[GGA-PBEsol] Co8Ga(001) surface [I4/mmm, no. 139], 7.0 Å film: mean NN distance = 2.384 Å, distance between the top and bottom atomic planes of the slab = 5.430 Å, minimum nearest-neighbour distance = 2.365 Å
[r²SCAN] PtGeTe(001) surface [P2_13, no. 198], 6.3 Å film: mean NN distance = 2.467 Å, distance between the top and bottom atomic planes of the slab = 4.779 Å, minimum nearest-neighbour distance = 2.365 Å
[HSE] BaMg2O3(100) surface [Immm, no. 71], 7.1 Å film: mean NN distance = 2.079 Å, distance between the top and bottom atomic planes of the slab = 5.431 Å, minimum nearest-neighbour distance = 1.942 Å
[r²SCAN] ordered Mg0.4Cd0.6Te(100) surface [C2, no. 5], 10.2 Å film: mean NN distance = 2.709 Å, distance between the top and bottom atomic planes of the slab = 9.812 Å, minimum nearest-neighbour distance = 2.609 Å
[r²SCAN] WPt2 [Cmcm], (001) surface, 9.0 Å film: mean NN distance = 2.661 Å, distance between the top and bottom atomic planes of the slab = 6.866 Å, minimum nearest-neighbour distance = 2.594 Å
[HSE06+D3] HgB2C8N8 [P-3m1, no. 164], atomically thin sheet, 2 layers: mean NN distance = 1.257 Å, thickness d from the bottommost to the topmost atom = 16.20 Å, mean interlayer spacing ⟨d⟩ = 6.125 Å
[GGA-PBEsol] CaScAuTe3(110) surface [P2_1/m, no. 11], 10.9 Å film: mean NN distance = 2.810 Å, distance between the top and bottom atomic planes of the slab = 10.07 Å, minimum nearest-neighbour distance = 2.648 Å
[GGA-PBEsol] Co2Cu5(100) surface [C2/m, no. 12], 4.1 Å film: mean NN distance = 2.373 Å, distance between the top and bottom atomic planes of the slab = 3.185 Å, minimum nearest-neighbour distance = 2.176 Å
[r²SCAN] AuAg4(001) surface [I4/mmm, no. 139], 10.3 Å film: mean NN distance = 2.870 Å, distance between the top and bottom atomic planes of the slab = 8.217 Å, minimum nearest-neighbour distance = 2.867 Å
[GGA-PBEsol] Mn2Fe3Al3(010) surface [Immm, no. 71], 3.9 Å film (remark: doubtful): mean NN distance = 2.398 Å, distance between the top and bottom atomic planes of the slab = 3.119 Å, minimum nearest-neighbour distance = 2.167 Å
[GGA-PBEsol] MnNiGe(001) surface [Pnma, no. 62], 7.0 Å film: mean NN distance = 2.376 Å, distance between the top and bottom atomic planes of the slab = 5.740 Å, minimum nearest-neighbour distance = 2.298 Å
[r²SCAN] HfPtAl [P-62m], (10-10) surface, 6.1 Å film: mean NN distance = 2.624 Å, distance between the top and bottom atomic planes of the slab = 4.608 Å, minimum nearest-neighbour distance = 2.517 Å
[HSE06+D3] CaOBr [C2/m], sheet, 3 layers: mean NN distance = 2.246 Å, thickness d from the bottommost to the topmost atom = 24.71 Å, mean interlayer spacing ⟨d⟩ = 9.311 Å
[r²SCAN] MnNi5(10-10) surface [P-62m, no. 189], 3.7 Å film: mean NN distance = 2.374 Å, distance between the top and bottom atomic planes of the slab = 2.352 Å, minimum nearest-neighbour distance = 2.334 Å
[r²SCAN] Nb6C5N(10-10) surface [P-31m, no. 162], 13.8 Å film: mean NN distance = 2.173 Å, distance between the top and bottom atomic planes of the slab = 12.21 Å, minimum nearest-neighbour distance = 2.028 Å
[GGA-PBEsol] Nb4CrN5 [I4/m], (100) surface, 3.4 Å film: mean NN distance = 1.996 Å, distance between the top and bottom atomic planes of the slab = 3.011 Å, minimum nearest-neighbour distance = 1.944 Å
[GGA-PBEsol] Np2Se5(001) surface [P4_2/nmc, no. 137], 15.5 Å film: mean NN distance = 2.713 Å, distance between the top and bottom atomic planes of the slab = 13.53 Å, minimum nearest-neighbour distance = 2.580 Å
[HSE] IrF4 [Fdd2], (010) surface, 16.7 Å film: mean NN distance = 1.880 Å, distance between the top and bottom atomic planes of the slab = 18.40 Å, minimum nearest-neighbour distance = 1.819 Å
[GGA-PBEsol] CaMg2Cu2, (010) slab, about 9 Å thick (on the ordered crystal's own axes), with Cd for the outermost Mg: mean NN distance = 2.662 Å, thickness d from the bottommost to the topmost atom = 6.496 Å, first-neighbor distance from a substitutional site to the film's host atoms = 2.654 Å
[r²SCAN] Sc4IrCoNi2(11-20) surface [R-3m, no. 166], 4.4 Å film: mean NN distance = 2.495 Å, distance between the top and bottom atomic planes of the slab = 2.386 Å, minimum nearest-neighbour distance = 2.454 Å
[GGA-PBEsol] HgAsP, (11-20) film, about 9 Å thick (on the ordered crystal's own axes), with N for the outermost P: mean NN distance = 2.329 Å, thickness d from the bottommost to the topmost atom = 7.238 Å, first-neighbor distance from a substitutional site to the film's host atoms = 1.737 Å
[HSE] K2SCl4Br2 [I4/m], (101) surface, 5.7 Å film: mean NN distance = 2.549 Å, distance between the top and bottom atomic planes of the slab = 3.087 Å, minimum nearest-neighbour distance = 2.307 Å
[HSE] bialkali antimonide CsK2Sb(110) surface, 6.0 Å film: mean NN distance = 3.573 Å, distance between the top and bottom atomic planes of the slab = 3.619 Å, minimum nearest-neighbour distance = 3.497 Å
[r²SCAN] KMnVF6(11-20) surface [P312, no. 149], 5.5 Å film: mean NN distance = 1.953 Å, distance between the top and bottom atomic planes of the slab = 4.797 Å, minimum nearest-neighbour distance = 1.807 Å